- adsorbate-free rutile-type GeO₂(110), ordered monolayer of the thiol C8H18S (R-SH → RS* + H*, R = octyl, H* on a surface anion), 2.8 × 10¹⁴ molecules/cm², 1 per cell: rev-vdW-DF2 (remark: this kind of calculation missed its lab check; sensitive to the slab's thickness; such changes were mostly too negative) change in work function on coating (the step in the vacuum level, with no band bending) -1.78 eV
- adsorbate-free Rh(111) surface, ordered monolayer of the carboxylic acid C11H5F17O2 (R-COOH → RCOO* + ½ H2, R = 1H,1H,2H,2H-perfluorodecyl), 2.3 × 10¹⁴ molecules/cm², 1 per cell: BEEF-vdW on rev-vdW-DF2 geometries (remark: this kind of calculation missed its lab check; such changes were mostly too negative) change in work function on coating -0.48 eV
- bare m-ZrO₂(1̄11) surface, ordered monolayer of the sulfonic acid C4H10O3S (R-SO3H → RSO3* + H*, R = butyl, H* on a surface anion), 2.25 × 10¹⁴ molecules/cm², 1 per cell: BEEF-vdW on rev-vdW-DF2 geometries (remark: this kind of calculation missed its lab check; such changes were mostly too negative) change in work function on coating (the step in the vacuum level, with no band bending) -1.18 eV
- bare Pt(111), ordered monolayer of the amine C10H6F17N (R-NH2 → RNH2*, R = 1H,1H,2H,2H-perfluorodecyl), 2.5 molecules per nm², 1 per cell: rev-vdW-DF2 (remark: this kind of calculation missed its lab check; such changes were mostly too negative) change in work function on coating -1.43 eV
- bare rutile SnO2(110), ordered monolayer of the alcohol C18H38O (R-OH → RO* + H*, R = octadecyl, H* on a surface anion), 2.33 molecules per nm², 1 per cell: optB88-vdW on rev-vdW-DF2 geometries (remark: this kind of calculation missed its lab check; sensitive to the slab's thickness; such changes were mostly too negative) change in work function on coating (the step in the vacuum level, with no band bending) -1.23 eV
- bare Ta(110), ordered monolayer of the phosphonic acid C12H11O3P (R-PO(OH)2 → RPO3H* + ½ H2, R = biphenyl-4-yl), 3.72 molecules per nm², 2 per cell: r2SCAN+rVV10 on rev-vdW-DF2 geometries (remark: this kind of calculation missed its lab check; such changes were mostly too negative) change in work function on coating -2.58 eV
- adsorbate-free W(110) surface, ordered monolayer of C6H6O (R-OH → RO* + ½ H2, R = phenyl), 4.72 × 10¹⁴ molecules/cm², 2 per cell: r2SCAN+rVV10 on rev-vdW-DF2 geometries (remark: this kind of calculation missed its lab check; such changes were mostly too negative; a ring has leant over, and binds through its carbons) change in work function on coating -1.30 eV
- adsorbate-free Ag(111) surface, ordered monolayer of the alcohol C4H10O (R-OH → RO* + ½ H2, R = butyl), 5.56 × 10¹⁴ molecules/cm², 2 per cell: r2SCAN+rVV10 on rev-vdW-DF2 geometries (remark: this kind of calculation missed its lab check; such changes were mostly too negative) change in work function on coating -0.58 eV
- adsorbate-free Ir(111) surface, ordered monolayer of the amine C4H11N (R-NH2 → RNH2*, R = butyl), 5.24 × 10¹⁴ molecules/cm², 1 per cell: r2SCAN+rVV10 on rev-vdW-DF2 geometries (remark: this kind of calculation missed its lab check; such changes were mostly too negative) change in work function on coating -3.70 eV
- hydroxylated α-Al2O3(1-102), with 4.1 terminal OH and 4.1 bridging OH per nm², ordered monolayer of the aminosilane C8H21NSi (O-H* + R-SiMe2(NMe2) → O-SiMe2R* + HNMe2, R = butyl), 2.74 molecules per nm², 2 per cell: rev-vdW-DF2 (remark: this kind of calculation missed its lab check; such changes were mostly too negative) change in work function on coating (the step in the vacuum level, with no band bending) 0.22 eV
- bare tetragonal SrTiO3(001), SrO-ended, ordered monolayer of the amine C10H6F17N (R-NH2 → RNH2*, R = 1H,1H,2H,2H-perfluorodecyl), 3.3 × 10¹⁴ molecules/cm², 1 per cell: rev-vdW-DF2 (remark: this kind of calculation missed its lab check; such changes were mostly too negative) change in work function on coating (the step in the vacuum level, with no band bending) -0.35 eV
- clean β-Ga₂O₃(010) slab, ordered monolayer of the sulfonic acid C6H6O3S (R-SO3H → RSO3* + H*, R = phenyl, H* on a surface anion), 2.91 × 10¹⁴ molecules/cm², 2 per cell: BEEF-vdW on rev-vdW-DF2 geometries (remark: this kind of calculation missed its lab check; such changes were mostly too negative) change in work function on coating (the step in the vacuum level, with no band bending) -0.79 eV
- adsorbate-free Pd(111) surface, ordered monolayer of the thiol C12H26S (R-SH → RS* + ½ H2, R = dodecyl), 3.81 × 10¹⁴ molecules/cm², 1 per cell: r2SCAN+rVV10 on rev-vdW-DF2 geometries (remark: this kind of calculation missed its lab check; r2SCAN+rVV10's magnetism here may be an artefact; such changes were mostly too negative) change in work function on coating -1.53 eV
- bare (101̄0) surface of AlN, ordered monolayer of the phosphonic acid C11H26NO3P (R-PO(OH)2 → RPO3H* + H*, R = 11-aminoundecyl, H* on a surface anion), 2.59 × 10¹⁴ molecules/cm², 2 per cell: optB88-vdW on rev-vdW-DF2 geometries (remark: this kind of calculation missed its lab check; such changes were mostly too negative; protons moved, so the layer isn't quite the equation's product) change in work function on coating (the step in the vacuum level, with no band bending) 0.85 eV
- Si(111), with one OH on each top Si atom, ordered monolayer of the aminosilane C10H17NSi (O-H* + R-SiMe2(NMe2) → O-SiMe2R* + HNMe2, R = phenyl), 2.61 × 10¹⁴ molecules/cm², 2 per cell: BEEF-vdW on rev-vdW-DF2 geometries (remark: this kind of calculation missed its lab check; such changes were mostly too negative) change in work function on coating (the step in the vacuum level, with no band bending) -0.14 eV
- bare Ru(0001), ordered monolayer of the phosphonic acid C6H6F9O3P (R-PO(OH)2 → RPO3H* + ½ H2, R = 1H,1H,2H,2H-perfluorohexyl), 3.17 molecules per nm², 2 per cell: r2SCAN+rVV10 on rev-vdW-DF2 geometries (remark: this kind of calculation missed its lab check; such changes were mostly too negative) change in work function on coating -0.44 eV